According to optPBE-vdW, SeTe (No. 12) (-2% biaxial strain in the (001) plane) has a V/N of 32 Å3/atom.